Calculated properties

compound, space group, case, method, result
SrLaAuGe, F-43m, "(110) surface, 7.9 Å film", HSE06, work function φ 3.04 eV
(001) orthorhombic intermetallic ScTiNi surface, "Pnma, No. 62", 14.7 Å thin film, r2SCAN+rVV10, surface energy γ 2.11 J/m²
tetragonal intermetallic V5MnRu4, "P4/mmm, No. 123", -, SevenNet-0 (machine-learned potential), softest optical mode frequency at q = 0 (negative if unstable) 55.23 cm⁻¹
orthorhombic lithium rhenium nitride (Li5ReN4), "Pmmn, No. 59", "(010) surface plane, 13.4 Å thin film", PBEsol, surface energy γ 0.98 J/m²